First-principles data

r²SCAN+rVV10 predicts that a free-standing (-111) film of 5 cation layers cut from monoclinic (P21/c) ZrO2 (with 2 × (O replaced by 2 F) on each face per 44 Å² cell) (remark: not checked against measurements; the k-mesh can miss a band edge) has an EEA from the bulk CB edge on the high-vacuum-level side of the film of 4.89 eV and an electron affinity χ of the lower-E_vac face, referenced to the bulk conduction band minimum of 4.10 eV.